DFT results

formula  space group  case  theory  remark  VBM depth below vacuum [eV]
ZrMoSe4  Cm  sheet, 2 layers  DFT-LDA  doubtful  5.92
Ba2PN3  Cmcm  (110) face, 5.5 Å thick film  DFT (PBEsol)  -  2.63
Ge2Si3  C2/c  (001) surface, 15.5 Å film, hydrogen-capped  DFT (PBEsol)  -  4.61
BaSr3Sb2O  I4mm  (100) face, 9.9 Å thick film  DFT (PBEsol)  -  2.54
YCuOSe  P4/nmm  (100) face, 9.6 Å thick film  r2SCAN+D3(BJ)-ATM  -  3.73
SnPt3S2Se6  Pm  sheet, 2 layers  MS-B86bl  doubtful  5.59
double perovskite Sr2LuBiO6  -  (010) face, 11.9 Å thick film  HSE06 hybrid DFT  -  6.48
LiCdPSe4  I-4  (100) face, 15.4 Å thick film  MGGAC  -  6.55
Ga3NPSb  P3m1  (11-20) face, 3.7 Å thick film  r2SCAN+SOC  -  5.55
PbSnPo2  R-3m  (11-20) face, 9.2 Å thick film  HISS  -  4.79
niobium oxide dibromide  -  vanadium substituting for Nb in a sheet, 1-in-8 replacement  r2SCAN meta-GGA  -  5.95
InAl3PAs3  R3m  (11-20) surface, 8.1 Å film  DFT-LDA  -  5.48
Na4AgI5  R-3m  (11-20) face, 8.9 Å thick film  r2SCAN+rVV10  -  5.68
Pb3SSe2  P-3m1  (11-20) face, 8.5 Å thick film  HSE06@PBE  -  5.02
UAg2Tl2Se4  C2/m  (010) surface, 8.3 Å film  DFT-LDA  -  4.38
KAuC2  P4/mmm  (110) surface, 9.0 Å film  r2SCAN meta-GGA  -  4.95
Mg2Ga2S2Se3  P-3m1  sheet, 2 layers  DFT-LDA  -  5.11
stannite Cu2HgGeS4  I-42m  (100) face, 5.5 Å thick film  HSE12  -  6.55
InAl3N4  R3m  (11-20) face, 4.8 Å thick film  r2SCAN meta-GGA  -  5.13
Li4CuNBr2  Immm  (100) face, 3.6 Å thick film  HSE06 hybrid DFT  -  5.28
Pt3TeS2Se3  -  2D form  r2SCAN+SOC  doubtful  5.53
NiMoO4  Cmcm  (110) surface, 14.1 Å film  r2SCAN meta-GGA  -  5.30
Rb2PBr5  I4mm  (100) face, 7.7 Å thick film  HSE06 hybrid DFT  -  6.41
LiTl2GaF6  P-3m1  (11-20) face, 8.8 Å thick film  DFT (PBEsol)  -  7.23